[PBE] KGdRu₄Ge₄ (P4/mmm): volume = 19.8 Å³ per atom
[r²SCAN] LaRuSbO₆ (P312): volume = 13.9 Å³ per atom
[r2SCAN+rVV10] Ba₅Pb₃ (I4/mcm): volume = 44.1 Å³ per atom
[r2SCAN+U] Cs₃Co₂Fe₂O₈ (P2): volume = 19.2 Å³ per atom